Simulation summary

With HSE, we obtain for C₉H₁₄N₃O₁₀S₃Tb (space group P1̄) (remark: 4f levels left out) a calculated band gap of 4.48 eV.

With r2SCAN+rVV10, we obtain for Cs2US2Cl4 (space group C2/m) an electron DOS effective mass of 34 mₑ, an effective density of states in the conduction band at 300 K of 4.9e+21 per cm³, an energy separation to the next conduction band of 0.11 eV, a hole effective mass of 12 mₑ, a mh* (DOS) of 15 mₑ and a NV (300 K) of 1.4e+21 per cm³.

With r²SCAN, we obtain for LaRhPdSb₂ (space group P4/nmm) a n(Pd 4d) per atom summed over filled states of 9.3, a normalized first moment of the occupied Pd 4d projected density of states about EF of -3.11 eV, a n(Sb 5s) per atom summed over filled states of 1.5, a normalized first moment of the occupied Sb 5s projected density of states about EF of -10.04 eV, a n(Sb 5p) per atom summed over filled states of 3.3 and a normalized first moment of the occupied Sb 5p projected density of states about EF of -3.60 eV.

Calculations on Na2S3 (space group C2/c) with r²SCAN yield an energy separation between the two highest valence bands of 0.62 eV.